First-principles data

formula  symmetry  case  functional  remark  result
bare Ge(100), with buckled dimers (p(2×2))  -  reaction SiH3* → SiH2* + H* (further dissociation; following SiH3(NiPr2) → SiH3* + NiPr2*; the grafted Si is bonded to one Ge of the surface), 1.28 nm² cell  transition-state theory on r²SCAN+rVV10  not checked against measurements; a lower path may exist; a spin crossing wasn't calculated; a structure isn't fully relaxed  lg(k/s⁻¹) at 100 °C -3.9; lg(k/s⁻¹) at 200 °C -0.3; lg(k/s⁻¹) at 300 °C 2.1; lg(k/s⁻¹) at 400 °C 3.7
monoclinic HfO2  P21/c  S on O's site next to a vacancy of O, on the O site with 3 Hf neighbours at a mean 2.08 Å and the O site with 3 Hf neighbours at a mean 2.08 Å, net spin 1 μB at charge +3 and 0 μB at charge +2, in a metastable form at charge +3  HISS  it has rearranged away from the named sites; one charge is never the lowest (negative U); such values missed their lab check  spectral width of the emission at T = 0 K (e⁻ capture, initial q = +3) 0.55 eV
amorphous indium gallium zinc oxide with an atomic ratio of In:Ga:Zn = 1:3:2  -  Ga atom (bonded to 4 O; 3.58 Å from the defect) at interstitial H (charge -1; as H on metal; nearest metals Zn at 1.7 Å, Zn at 1.7 Å, Ga at 2.6 Å, Ga at 3.0 Å and Zn at 3.6 Å)  r²SCAN  not checked against measurements; a learned potential made the glass; usually not the lowest form at this charge; without the cell's charged background, about 0.2 eV higher per unit of positive charge; with the core hole its sign may differ  Ga 1s binding energy shift in the initial-state approximation, relative to the Ga mean in the pristine film 0.06 eV; initial-state ΔBE(Ga 1s) vs. the same atom without the defect -0.05 eV
missing O atom with N added, near the boundary of amorphous HfO2 on amorphous InGa3Zn2O8  -  0.2 Å from interface 1 on the amorphous HfO2 side  r²SCAN  one site in one model; the glass itself may hold the carrier; includes a wider rearrangement of the stack; the same calculation in HSE06 missed its lab check  (+5/+4) charge transition level above the a-InGa3Zn2O8 VBM 1.08 eV; (+4/+3) charge transition level above the a-InGa3Zn2O8 VBM 1.25 eV
Q³ α-cristobalite SiO2(101) surface (4.9 SiOH nm⁻²)  -  band of the bend of OH bonded to Si (2 modes per cell) at the reacting site before the step O-HfI3* + H2S → O-HfI2(SH)* + HI (earlier: HfI4 binds at O-H and loses I as HI), simulation cell of 1.6 nm²  r²SCAN+rVV10  -  contribution of the assigned motion to the band 72 %
reaction Ru(Me-amd)2(CO)2* → Ru(CH3NC(CH3)NCH2)(Me-amd)(CO)2* + H* on Al-terminated RuAl(100) precovered with 14.9 Al per nm²  -  1.61 nm² cell, Me-amd: N,N'-dimethylacetamidinate  r²SCAN+rVV10//rev-vdW-DF2  the same calculation in rev-vdW-DF2 missed its lab check on clean surfaces' barriers; the surface itself rearranges; the layer is metastable  Ea from the adsorbed reactant 1.67 eV; ETS relative to the gas-phase reactant -0.84 eV
extra Ir atom in borosilicate glass with four B to 15 Si  -  averaged over the lowest-energy site in each cell  r²SCAN+rVV10 on r²SCAN geometries  not checked against measurements; the glass is a bond-switching model; inside a band  (3+/2+) thermodynamic transition level above the valence band edge -0.85 eV
LaAlO3 in the amorphous state  -  one He atom, at one cell's bottleneck, in a ring of 2 Al, 2 La and 4 O atoms, centred 1.79 Å from the nearest atom of the undisturbed glass, closest contact He to O 2.08 Å  transition-state theory on r²SCAN+rVV10  not checked against measurements; a learned potential made the glass; uncertain by an order of magnitude or more; a real film may be far more permeable  decimal logarithm of the permeability P (mol m⁻¹ s⁻¹ Pa⁻¹) of that simulation cell in the dilute-gas limit at 25 °C -31.0; decimal logarithm of the permeability P (mol m⁻¹ s⁻¹ Pa⁻¹) of that simulation cell in the dilute-gas limit at 200 °C -24.5; decimal logarithm of the permeability P (mol m⁻¹ s⁻¹ Pa⁻¹) of that simulation cell in the dilute-gas limit at 400 °C -21.2